Computed values

crystal; case; functional; remark; result
a Si vacancy near the interface of SiO2 on Si(111); 4.9 Å into the Si from interface 1, at a site bonded to 4 Si; r²SCAN; "one site in one model; a nearby site is lower; a lower state of another sort isn't counted; the same calculation in HSE06 missed its lab check"; transition level above valence band of Si (0/-1) 0.60 eV
amorphous In-Ga oxide (In:Ga = 3:1); "H atom (neighbours Ga at 1.68 Å (which has 4 O), In at 1.88 Å (4 O); nearest O at 2.43 and 2.44 Å) at an O vacancy with one H 3.4 Å away (charge 0; as H on metal; the missing O was bonded to 2 In and 1 Ga; the metals nearest to the vacant site are In at 2.0 Å, In at 2.1 Å, In at 3.4 Å, In at 3.5 Å and In at 3.7 Å)"; LAK on r²SCAN geometries; "a learned potential made the glass; this form is never the stable one in HSE06"; net s spin on the atom (in its PAW sphere) 0.003 electrons
carbon substituting for oxygen together with added fluorine near the amorphous HfO2/amorphous InGaZnO4 interface; distance from interface 1 into the amorphous InGaZnO4: 0.9 Å; r²SCAN; "one site in one model; one charge is only metastable; includes a wider rearrangement of the stack; an unsure charge correction; the same calculation in HSE06 missed its lab check"; "transition level above valence band of amorphous InGaZnO4 (+3/+2) 3.42 eV; transition level above valence band of amorphous InGaZnO4 (+3/+1) 2.68 eV"
amorphous In-Ga-Zn oxide (In:Ga:Zn = 5:1:3); "O atom (bonded to 3 In; 3.20 Å from the defect) at interstitial H (charge +1; as a hydroxyl; nearest metals In at 2.6 Å, In at 2.6 Å, In at 2.7 Å, In at 2.7 Å and In at 2.8 Å)"; HSE06 on r²SCAN geometries; "such values missed their lab check; a learned potential made the glass"; quadrupole coupling C_Q of ¹⁷O 5.46 MHz
in-diffusion of H at ferromagnetic Ni(111); weakest-bound of 7 H adatoms per supercell (14.7 atoms/nm²), from its preferred subsurface site in the top 2.15 Å to its preferred site 2.15 to 4.3 Å below the surface, others still adsorbed; rev-vdW-DF2; not checked against measurements; "overall barrier (without zero-point energy) 0.53 eV; zero-point correction to the barrier 0.05 eV; rate prefactor (300 °C) 8.2e+12 s⁻¹"
amorphous indium-zinc oxide (2:1 In:Zn); "Zn atom (bonded to 4 O; 3.13 Å from the defect) at an O vacancy holding one H (charge +1; as H on metal; the missing O was bonded to 3 In and 1 Zn; nearest metals In at 2.0 Å, Zn at 2.2 Å, In at 2.2 Å, In at 2.7 Å and Zn at 3.3 Å)"; HSE06 on r²SCAN geometries; "such values missed their lab check; a learned potential made the glass"; quadrupole coupling C_Q of ⁶⁷Zn 25.8 MHz
reaction Ir(EtCp)(chd)* + O* → Ir(cyclo[CH2CHCHCHCHCH])(EtCp)* + OH* on Ir(100); chd: 1,3-cyclohexadiene; harmonic transition-state theory on optB88-vdW//rev-vdW-DF2; "the same calculation in rev-vdW-DF2 missed its lab check on barriers; an adsorbate's ring lies on the surface, and has nearly left its metal; a lower path, on which other bonds change too, may exist"; log10 of the backward rate constant in s⁻¹ (300 °C, per site at unit coverages) -29.1
amorphous indium gallium zinc oxide with an atomic ratio of In:Ga:Zn = 2:3:1; "In atom (bonded to 5 O; to 4 O without the defect; 1.99 Å from the defect) at an O vacancy (charge +2; the missing O was bonded to 1 In and 2 Ga; nearest metals Ga at 1.9 Å, In at 2.0 Å, Ga at 2.2 Å, In at 2.9 Å and Ga at 3.6 Å)"; r²SCAN; "such values missed their lab check, which had only other elements; a learned potential made the glass; includes a lasting rearrangement of the glass; the sign means little, as η is near 1"; "quadrupole coupling C_Q of ¹¹⁵In 201 MHz; field-gradient asymmetry η 0.91"